Simulation summary

HSE06 on r2SCAN geometries predicts that an O atom (bonded to 2 In and 1 Ga; 3.93 Å from the defect) at an O vacancy (charge 0; the missing O was bonded to 2 Ga and 1 Zn; nearest metals Zn at 1.5 Å, Ga at 1.5 Å, Ga at 2.6 Å, In at 3.3 Å and In at 3.8 Å) in InGaZnO4 (amorphous, low density, 5.24 g/cm³) (remark: such values missed their lab check; a learned potential made the glass; includes a lasting rearrangement of the glass) has a quadrupole coupling C_Q of ¹⁷O of 5.79 MHz.